Simulation summary

At the HSE06 hybrid DFT level, a (001) slab of iridium indium oxide IrIn2O6 (space group Pnnm, no. 58) (13.1 Å slab) (remark: doubtful: it includes the strain energy of another functional's geometry) shows a surface energy γ of 1.44 J m⁻².
At the r2SCAN meta-GGA level, Pb_{Mg} in MgLaCuGa2 intermetallic (space group I-4m2, no. 119) (1 out of 5) shows a length of lattice vector a of 4.326 Å, a c-axis lattice parameter of 11.03 Å, an average distance from the impurity site to the 4 nearest atoms of 2.725 Å and a volumetric strain based on volume per atom of 0.971 %.
According to HSE06+D3(BJ), Ge_{Bi} in rhombohedral Bi2Te3 (space group R-3m, no. 166) (1 out of 14) has a computed widest DOS gap near the Fermi level E_F of 0.777 eV and a computed energy of the lowest unoccupied state relative to the highest occupied state of 0.000 eV. When undoped Bi2Te3 (R-3m) is measured, the band gap is 0.15 eV (300 K).
At the r²SCAN+rVV10 level, the nickel palladium platinum germanide NiPdPt6Ge4 (space group Pm, no. 6) shows a computed band gap E_g of 0.00 eV.
According to DFT (PBEsol), the (101) surface of Sc5RhPd4 (space group P4/mmm) (12.8 Å film) has an electron work function of 3.65 eV.
At the PBEsol+SOC level, Mn substituting for Y in fergusonite YNbO4 (1 in 4) shows a net spin magnetic moment per cell of 3.999 μ_B, a max. atomic spin moment m_s of 3.565 μ_B and a largest single-atom μ_orb (magnitude) of 0.031 μ_B.
According to MACE-MPA-0 (machine-learned potential), neutral Ga_{Sc} in scandium gallium aluminum nitride ScGa3Al2N6 (space group P-4m2, no. 115) (supercell size: 48 atoms, reference: pure elements) has a defect formation enthalpy ΔH_f of 1.78 eV.
According to MS-B86bl, a (100) slab of perovskite CaPbO3 (5.9 Å slab) has a computed band gap E_g of 1.42 eV.
At the DFT (PBEsol) level, the yttrium ruthenium phosphide YRu4P2 (space group P4_2/mnm, no. 136) shows a formation energy per atom of -0.76 eV/atom.
At the PET-MAD-S 1.6 (machine-learned potential) level, the (100) surface of MgAuZn2 (space group I4/mmm) (10.1 Å film) shows a surface energy γ of 1.12 J m⁻².
At the r2SCAN meta-GGA level, a (10-10) slab of Ag5Cu4 intermetallic (space group P31m, no. 157) (4.1 Å slab) shows a nearest-neighbor distance averaged over all atoms of 2.563 Å, a vertical distance between the film's topmost and bottommost nuclei of 2.817 Å and a minimum nearest-neighbour distance of 2.328 Å.
At the r2SCAN meta-GGA level, the (311) surface of NbRh3 (space group Pm-3m) (3.5 Å film) shows a surface energy γ of 2.86 J m⁻².